First-principles data

crystal	symmetry	method	result	experiment
copper monoxide (CuO)	Cccm	HSE06	maximum local magnetic moment 0.70 Bohr magnetons; magnetisation μ0M 0.00 T; min(E_non-FM) − EFM -40 meV per magnetic atom	CuO (phase not stated): ordered moment 0.68 μB (for Cu, very low temperature)
Mn2GaSi	P4/mmm	r2SCAN	maximum local magnetic moment 3.07 Bohr magnetons; magnetisation μ0M 0.00 T; abs(P(EF)) 0.00 %; min(E_non-FM) − EFM -70 meV per magnetic atom	-